Simulation summary

PBE run on Ca3Co13B2 [P6/mmm] finished: E_form = -0.03 eV atom⁻¹
r2SCAN run on RbAgI2 [P-3m1], at 3 GPa finished: volume = 33.8 Å³ per atom
PET-OMAD-S (machine-learned potential) run on TaSnTe4, two-dimensional (2D) nanosheet (remark: without LO-TO splitting) finished: highest Γ-point phonon frequency = 183 cm^-1
optB88-vdW run on CuYCl4 [P2/m] (remark: doubtful) finished: orientationally averaged effective hole mass (harmonic average) = 2.692 mₑ